At the PBEsol+U+V level, Cr2P2O7 [C2/m] shows a d-projected weight at the valence-band maximum (VBM) within PBEsol+U+V of 42 %, a mean Hubbard parameter U from linear-response calculations of 7.29 eV and an average metal–ligand intersite Hubbard V from linear response of 1.40 eV.